Computed values

DFT-PBEsol gives FeHgO in C2/m, No. 12 a lowest q = 0 optical phonon frequency ν_opt (minus sign if imaginary) of 48.74 1/cm.
DFT-HSE06 predicts that Mn2S4Ti in C2/m, No. 12 has a theoretical bandgap energy of 0.00 eV.
DFT (LDA) predicts that Zn substituting for Cu in Pt3Cu2Al10 in I4/mmm (1 in 4) (remark: doubtful: it includes the strain energy of another functional's geometry) has a substitution energy of 0.48 eV.
GAM gives Ti_{Al} (next to 8 Al and 3 Mn) in γ2-Al8Mn5 in R3m, No. 160 (1 in 16) a DOS near E_F (about ±0.4 eV) of 0.597 states/eV per atom, a spin polarization around the Fermi energy of -23.56 %, a total spin moment m_s of the cell of 28.72 μB and a highest spin magnetic moment among all atomic sites of 3.286 μB.
MACE-MPA-0 (machine-learned potential) gives IrGaO4 in I41md a formation energy of -1.32 eV per atom.
PET-MAD-S 1.6 (machine-learned potential) predicts that FrH3K2 in P-3m1, No. 164 has a formation energy of -0.20 eV per atom.
DFT-r2SCAN gives P_{Te} (next to 1 Al) in AlLaTe2 in Pm, No. 6 (1 in 12) a unit cell dimension a of 4.447 Å, a cell length b of 4.383 Å, a cell parameter along the c axis of 6.347 Å, an average distance from the dopant site to its nearest neighbor of 2.359 Å and a ΔV/V (per-atom volumes) of -2.448 %.
DFT (LDA) gives AlCdPd6 in P4/mmm, No. 123 a DOS near E_F (about ±0.4 eV) of 0.811 states/eV per atom.
DFT-PBEsol gives a (10-10) film of Ca3MnGa3Ge2 (about 12 Å thick (on the ordered crystal's own axes), with Y for the outermost Ca) a vacuum work function of 3.29 eV.
DFT-HSE06 predicts that MnPd4Al5 in P4/mmm has a net magnetic moment μ of 0.35 μB per atom.
SCAN+rVV10 predicts that V_{Sn} (q = 0) (site 2 of 2) in HfS8Sn2Zr in P2/m, No. 10 (24-atom cell, from the pure elements) (remark: doubtful: it includes the strain energy of another functional's geometry) has a formation enthalpy of 4.56 eV.
DFT-HSE06 gives PPdSc(10-10) surface in P-62m, No. 189 (11.3 Å film) a theoretical bandgap energy of 0.00 eV.
r2SCAN+SOC gives V_{Sr} (q = 0) (site 2 of 2) in O9ScSr3Ti2 in P-3m1, No. 164 (30-atom cell, from the pure elements) (remark: doubtful: it includes the strain energy of another functional's geometry) a formation enthalpy of 9.93 eV.
DFT-PBEsol gives AsS5Y6 in C2/m, No. 12 a theoretical bandgap energy of 0.00 eV.
DFT-PBEsol gives Au4InPd2Sn7 in P1, No. 1 a V/N of 22.5 A^3/atom.
DFT-HSE06 gives V_{Ba} (q = 0) (site 2 of 2) in Ba3Fe2O9Sc in P-3m1, No. 164 (30-atom cell) a DOS near E_F (about ±0.4 eV) of 0.090 states/eV per atom, a spin polarization around the Fermi energy of -26.29 %, a total spin moment m_s of the cell of 12 μB and a highest spin magnetic moment among all atomic sites of 2.925 μB.
rVV10 gives Bi substituting for Ge (5-fold site) in ZrNi2Ge3 in I4/mmm (1 in 12) (remark: doubtful: it includes the strain energy of another functional's geometry) a substitution energy of 1.82 eV.
vdW-DF-C09 predicts that Ag4CuZn5(101) surface in P4/mmm, No. 123 (11.5 Å film) (remark: doubtful: it includes the strain energy of another functional's geometry) has a specific surface energy of 1.80 J m⁻².
SevenNet-l3i5 (machine-learned potential) predicts that SrTiO3 in R3m has an incompressibility of 120 GPa. In experiments on SrTiO3 (cubic perovskite, Pm-3m), the bulk modulus is 174 GPa (adiabatic).
DFT-HSE06 predicts that a neutral Au vacancy in MgScAu2 in P63/mmc (32-atom cell, from the pure elements) (remark: doubtful: it includes the strain energy of another functional's geometry) has a formation enthalpy of 1.81 eV.
DFT-PBEsol predicts that Pd2SbTe3 in P-3, No. 147 has a DOS near E_F (about ±0.4 eV) of 0.454 states/eV per atom.
DFT-HSE06 gives AgBSe2 in I-42d a formation energy of -0.15 eV per atom.
DFT-PBEsol predicts that AlGa4PSb4 in Imm2, No. 44 has a lowest q = 0 optical phonon frequency ν_opt (minus sign if imaginary) of 44.57 1/cm.
DFT-r2SCAN predicts that Au_{Zn} in InGaZnO4 (indium gallium zinc oxide) in R3m, No. 160 (1 in 4) has a total spin moment m_s of the cell of 1 μB and a highest spin magnetic moment among all atomic sites of 0.478 μB.